Computed values

According to BEEF-vdW on rescaled rev-vdW-DF2 geometries, Sc in place of one Si atom in the top plane of the Si-terminated tetragonal WSi2(112) surface (remark: the same calculation in rev-vdW-DF2 missed its lab check on pure metals) has a substitution energy (Sc taken from solid Sc, Si returned to solid Si) of -1.08 eV and a segregation energy (from the like site 4.4 Å deep, negative if this site is favored) of -2.15 eV. According to RPBE on rescaled rev-vdW-DF2 geometries, H in place of one Rh atom 1.8 Å below the Rh(100) surface (H sits at the side of the vacancy, whose formation is included) (remark: the same calculation in rev-vdW-DF2 missed its lab check on pure metals) has a substitution energy (H taken from gaseous ½ H2, Rh returned to solid Rh) of 1.08 eV and a segregation energy (from the like site 3.7 Å deep, negative if this site is favored) of -0.68 eV.